DFT results

H_i at the tetragonal MoSi2(110)/Ta-terminated WC-type TaN(0001) coincidence-lattice interface, one solute atom per 0.71 nm², matched at 4:9 surface cells, rotated by 0.1°, TaN strained by 2.8% and 2.5% by DFT-PBEsol (remark: not checked against measurements; an idealized interface, with no sites tried inside the TaN) => E_seg at the most stable site, relative to a bulk MoSi2 interstitial site (negative = bound) -1.05 eV